Calculated properties

amorphous In-Zn oxide (In:Zn = 1:5), O atom (bonded to 1 In and 3 Zn; 3.09 Å from the defect) at an O vacancy holding one H (charge +1; as H on metal; the missing O was bonded to 4 Zn; nearest metals Zn at 1.8 Å, Zn at 1.8 Å, Zn at 2.4 Å, Zn at 2.9 Å and Zn at 3.1 Å) by r2SCAN (remark: not checked against measurements; a learned potential made the glass; without the cell's charged background, about 0.2 eV higher per unit of positive charge; with the core hole its sign may differ) -> initial-state O 1s binding-energy shift (relative to its element's mean in the defect-free film) -0.14 eV, initial-state O 1s binding-energy shift (relative to the same atom without the defect) -0.12 eV
HBr adsorbed on chlorinated rutile TiO2(110), with 2.6 terminal Cl and 2.6 bridging Cl per nm², coverage 0.87 per nm², intact by ωB97M-V//r2SCAN+rVV10 (remark: not checked against measurements; depends on the slab's thickness; at best metastable, as a reacted form is lower in r2SCAN+rVV10) -> adsorption energy (negative if bound) -0.56 eV
W(110)/a-Al2O3/W(110) (+6.2 O/nm²), O atom (bonded to 2 Al at 1.79 to 1.93 Å and 2 W at 2.25 to 2.27 Å; 1.9 Å into the amorphous Al2O3 from the electrode's outer plane) in a stack by PBEsol ΔSCF on r2SCAN geometries (remark: atoms' shifts narrowly missed their lab check; one small model of the interface; the stack has a lower, rebuilt form; the shift's zero is unsure by a few tenths of an eV) -> core-level O 1s binding-energy shift (relative to the mean line 3 to 5.5 Å from the metal in the amorphous Al2O3) -0.80 eV, initial-state part of the O 1s shift (relative to the mean line 3 to 5.5 Å from the metal in the amorphous Al2O3) 0.54 eV, final-state (screening) part of the O 1s shift (relative to the mean line 3 to 5.5 Å from the metal in the amorphous Al2O3) -1.34 eV
amorphous HfO2 with 6.7 F per nm², reaction Hf(C2H5)* + F* + Zn(C2H5)2(g) → Hf(C2H5)2* + ZnF(C2H5)(g) at a top Hf atom (originally bonded to 5 F and 1 O), 1.19 nm² cell by HSE06-D3(BJ)//r2SCAN+rVV10 (remark: not checked against measurements; a state may be metastable; one patch of a glass that a learned potential made; the surface is metastable, as it has a lower form) -> reaction energy of the ligand's uptake 1.33 eV